DFT-PBE run on ZnCd3Te2Se2 [Fmm2, no. 42] finished: effective mass of electrons = 0.05 m_0
PBE+D3(BJ) run on FeCoO4 [P2/m, no. 10], free-standing 2D crystal, 2 monolayers finished: average distance from each atom to its closest neighbor = 1.876 Å, vertical height h between the lowest and highest atoms = 6.523 Å, average interlayer distance d = 4.584 Å